First-principles data

gas-phase reaction Hf(CH3O)(MeCp)2(CH3) + SiH3OH → Hf(OSiH3)(CH3O)(MeCp)(CH3) + MeCpH, second reactant: a molecular model of a lone silanol, in its smallest model; surface modeled: silica; MeCpH: 1-methylcyclopentadiene / ωB97X-D3(BJ) / activation entropy ΔS‡ at 298 K and 1 bar for the singlet pathway from isolated reactants -179.7 J/(mol K) / ΔZPVE from the separated reactants to the singlet TS -9.6 kJ/mol